| formula | space group | theory | result |
|---|---|---|---|
| Tl2SrV3F12 | C2/m | r2SCAN+U | magnetisation 0.12 T; spin polarisation at Fermi level 19 % |
| NiRhO2 | R-3m, No. 166 | r2SCAN+U | magnetisation 0.062 T; spin polarisation at Fermi level 81 % |
| Ba3RhO5 | P4/mbm, No. 127 | DFT-r2SCAN | magnetisation 0.22 T |
| Y2Co3Ga4 | Fmmm, No. 69 | DFT-r2SCAN | magnetisation 0.10 T; spin polarisation at Fermi level -23 % |
| Sc2Mn3RhSi4 | P-4m2, No. 115 | DFT-r2SCAN | magnetisation 0.11 T; spin polarisation at Fermi level -21 % |
| Y12Co6Pd | Im-3, No. 204 | DFT-r2SCAN | magnetisation 0.008 T; spin polarisation at Fermi level -30 % |
| CeScI6 | P-31m, No. 162 | r2SCAN+rVV10 | magnetisation 0.034 T |
| Ni6Pt5Ga | Immm, No. 71 | DFT-r2SCAN | magnetisation 0.46 T; spin polarisation at Fermi level -65 % |
| Y2Mo2O7 | I4_1/a, No. 88 | r2SCAN+U | magnetisation 0.34 T |
| Ti4CrPd3 | P4/mmm, No. 123 | DFT-r2SCAN | magnetisation 0.28 T; spin polarisation at Fermi level 5 % |
| CsBiCuBr6 | P1, No. 1 | r2SCAN+U+rVV10 | magnetisation 0.039 T |
| Y2Mn3RuSi4 | P-4m2, No. 115 | DFT-r2SCAN | magnetisation 0.22 T; spin polarisation at Fermi level 23 % |
| La2UPuN6 | P2_1/c, No. 14 | DFT-r2SCAN | magnetisation 0.15 T |
| K2Tl2IrO6 | C2/m, No. 12 | DFT-r2SCAN | magnetisation 0.065 T; spin polarisation at Fermi level -100 % |
| YbCd(OH)2Br2 | P3m1 | r2SCAN+rVV10 | magnetisation 0.015 T; spin polarisation at Fermi level -88 % |
| La3YMg4 | P4/mmm, No. 123 | DFT-r2SCAN | magnetisation 0.004 T; spin polarisation at Fermi level 5 % |
| Zr2FeCu | P4/mmm, No. 123 | DFT-r2SCAN | magnetisation 0.048 T; spin polarisation at Fermi level -21 % |
| Zr3Fe7Co2 | R-3m | DFT-r2SCAN | magnetisation 1.17 T; spin polarisation at Fermi level -33 % |
| NpSn2F8 | C2/m, No. 12 | r2SCAN+rVV10 | magnetisation 0.22 T |
| La8CoRh2 | C2/m | DFT-r2SCAN | magnetisation 0.020 T; spin polarisation at Fermi level -16 % |
| CeNiP | P6_3/mmc, No. 194 | DFT-r2SCAN | magnetisation 0.22 T; spin polarisation at Fermi level 65 % |
| Rb3Li2UBr9 | P-3m1 | r2SCAN+U | magnetisation 0.046 T |
| SrY(BO3)2 | R-3 | DFT-r2SCAN | magnetisation 0.088 T; spin polarisation at Fermi level -100 % |
| Ni14GaAs | P4/mmm, No. 123 | DFT-r2SCAN | magnetisation 0.54 T; spin polarisation at Fermi level -75 % |
| Sr2RhTiO6 | C2/m | DFT-r2SCAN | magnetisation 0.098 T; spin polarisation at Fermi level -98 % |
| Fe3Ni4Ga | I4/mmm, No. 139 | DFT-r2SCAN | magnetisation 1.43 T; spin polarisation at Fermi level -40 % |
| Rb2LaMg3F12 | R-3m, No. 166 | DFT-r2SCAN | magnetisation 0.044 T; spin polarisation at Fermi level -100 % |
| VMn2Pd5 | Pbam | DFT-r2SCAN | magnetisation 0.64 T; spin polarisation at Fermi level -60 % |
| CePt2B | P6_222, No. 180 | DFT-r2SCAN | magnetisation 0.17 T; spin polarisation at Fermi level 27 % |
| V3MoCr4 | Pmmm, No. 47 | DFT-r2SCAN | magnetisation 0.22 T; spin polarisation at Fermi level -61 % |
| HfFeCo2 | R-3m, No. 166 | DFT-r2SCAN | magnetisation 1.01 T; spin polarisation at Fermi level -50 % |
| Ba6MgAl2 | Immm, No. 71 | DFT-r2SCAN | magnetisation 0.038 T; spin polarisation at Fermi level -7 % |